DFT results

[r²SCAN] amorphous phase of In-Ga-Zn-O with 1:3:2 cation stoichiometry, In atom (bonded to 6 O; 3.89 Å from the defect) at an O vacancy (charge 0; the missing O was bonded to 1 Ga and 3 Zn; nearest metals Zn at 1.4 Å, Ga at 1.6 Å, Zn at 2.0 Å, Zn at 2.0 Å and Ga at 3.1 Å) (remark: not checked against measurements; a learned potential made the glass; with the core hole its sign may differ): initial-state In 1s core-level shift (CLS) from the mean In binding energy in the defect-free film = -0.19 eV, initial-state In 1s core-level binding energy shift relative to the same atom in the defect-free structure = 0.12 eV
[r²SCAN] amorphous phase of In-Ga-Zn-O with 2:1:1 cation stoichiometry, In atom (with a share of the trapped electrons; neighbours O at 2.14, 2.20, 2.26, 2.26 and 2.40 Å; nearest metal Zn at 2.85 Å; 2.25 Å from the defect) at an O vacancy (charge 0; the missing O was bonded to 2 In, 1 Ga and 1 Zn; nearest metals Zn at 1.4 Å, In at 2.3 Å, In at 2.4 Å, Ga at 2.4 Å and Zn at 3.5 Å) (remark: not checked against measurements; a learned potential made the glass; it may ionize in a larger cell; with the core hole its sign may differ): initial-state In 1s core-level shift (CLS) from the mean In binding energy in the defect-free film = -0.10 eV, initial-state In 1s core-level binding energy shift relative to the same atom in the defect-free structure = 0.10 eV
[r²SCAN] underdense amorphous InGaZnO₄ of density 4.75 g/cm³, In atom (bonded to 6 O; 2.02 Å from the defect) at an O vacancy (charge +2; the missing O was bonded to 1 In and 3 Zn; nearest metals In at 2.0 Å, Zn at 2.0 Å, Zn at 2.3 Å, Zn at 3.1 Å and Zn at 3.2 Å) (remark: not checked against measurements; a learned potential made the glass; without the cell's charged background, about 0.2 eV higher per unit of positive charge; with the core hole its sign may differ): initial-state In 1s core-level shift (CLS) from the mean In binding energy in the defect-free film = 0.38 eV, initial-state In 1s core-level binding energy shift relative to the same atom in the defect-free structure = 0.09 eV
[r²SCAN] amorphous In-Ga-Zn oxide (In:Ga:Zn = 5:1:3), In atom (bonded to 6 O; 2.79 Å from the defect) at interstitial H (charge +1; as a hydroxyl; nearest metals Zn at 2.6 Å, In at 2.8 Å, Zn at 2.8 Å, In at 2.9 Å and Ga at 3.0 Å) (remark: not checked against measurements; a learned potential made the glass; includes a lasting rearrangement of the glass; without the cell's charged background, about 0.2 eV higher per unit of positive charge; with the core hole its sign may differ): initial-state In 1s core-level shift (CLS) from the mean In binding energy in the defect-free film = -0.15 eV, initial-state In 1s core-level binding energy shift relative to the same atom in the defect-free structure = 0.26 eV
[r²SCAN] amorphous phase of In-Ga-Zn-O with 4:2:3 cation stoichiometry, In atom (bonded to 4 O and 1 H; to 5 O without the defect; 2.08 Å from the defect) at an O vacancy holding one H (charge +1; as H on metal; the missing O was bonded to 3 In; nearest metals In at 2.1 Å, In at 2.2 Å, In at 2.4 Å, In at 3.1 Å and In at 3.2 Å) (remark: not checked against measurements; a learned potential made the glass; without the cell's charged background, about 0.2 eV higher per unit of positive charge; with the core hole its sign may differ): initial-state In 1s core-level shift (CLS) from the mean In binding energy in the defect-free film = 0.04 eV, initial-state In 1s core-level binding energy shift relative to the same atom in the defect-free structure = 0.53 eV
[r²SCAN] amorphous phase of In-Ga-Zn-O with 2:3:1 cation stoichiometry, In atom (bonded to 5 O and 1 H; to 6 O without the defect; 1.86 Å from the defect) at an O vacancy holding one H (charge -1; as H on metal; the missing O was bonded to 2 In and 1 Ga; nearest metals Ga at 1.8 Å, In at 2.2 Å, In at 2.2 Å, Ga at 3.4 Å and In at 3.5 Å) (remark: not checked against measurements; a learned potential made the glass; it may ionize in a larger cell; metals trap two of the electrons, and in HSE06 such forms are almost never as stable as charge +1; includes a lasting rearrangement of the glass; without the cell's charged background, about 0.2 eV higher per unit of positive charge; with the core hole its sign may differ): initial-state In 1s core-level shift (CLS) from the mean In binding energy in the defect-free film = 0.03 eV, initial-state In 1s core-level binding energy shift relative to the same atom in the defect-free structure = 0.15 eV
[r²SCAN] amorphous In-Ga oxide (In:Ga = 3:1), In atom (bonded to 6 O; to 5 O without the defect; 3.90 Å from the defect) at an O vacancy (charge 0; the missing O was bonded to 3 In; nearest metals In at 1.7 Å, In at 2.0 Å, In at 2.1 Å, In at 3.7 Å and In at 3.7 Å) (remark: not checked against measurements; a learned potential made the glass; the structure isn't a minimum in HSE06; it may ionize in a larger cell; with the core hole its sign may differ): initial-state In 1s core-level shift (CLS) from the mean In binding energy in the defect-free film = -0.04 eV, initial-state In 1s core-level binding energy shift relative to the same atom in the defect-free structure = -0.09 eV
[r²SCAN] amorphous phase of In-Ga-Zn-O with 2:2:1 cation stoichiometry, In atom (bonded to 5 O; 2.68 Å from the defect) at interstitial H (charge -1; as a hydroxyl; nearest metals Ga at 2.5 Å, In at 2.7 Å, Ga at 3.2 Å, In at 3.2 Å and Ga at 3.5 Å) (remark: not checked against measurements; a learned potential made the glass; it may ionize in a larger cell; metals trap two of the electrons, and in HSE06 such forms are almost never as stable as charge +1; includes a lasting rearrangement of the glass; without the cell's charged background, about 0.2 eV higher per unit of positive charge; with the core hole its sign may differ): initial-state In 1s core-level shift (CLS) from the mean In binding energy in the defect-free film = 0.20 eV, initial-state In 1s core-level binding energy shift relative to the same atom in the defect-free structure = 0.00 eV